SCAN run on Cs2KTiF6 in Fm-3m finished: net spin moment = 0.10 μB/atom
HSE12 run on intermetallic CoPtMn2 in I-4m2 finished: net spin moment = 2.74 μB/atom
DFT-PBEsol run on intermetallic Fe3Cu5 in P2/m (remark: doubtful) finished: net spin moment = 0.00 μB/atom
DFT-HSE06 run on platinum cobalt germanide Pt4Co4Ge in I4/mmm finished: net spin moment = 1.00 μB/atom
LDA (VWN) run on ErOH in F-43m finished: net spin moment = 1.00 μB/atom
HSEsol run on intermetallic Co2Ag2CuRu in C2/m finished: net spin moment = 0.98 μB/atom
LDA+U run on CrCa2O3I in P4/nmm finished: net spin moment = 0.43 μB/atom
r²SCAN+rVV10 run on intermetallic FePdNi in I4mm finished: net spin moment = 1.36 μB/atom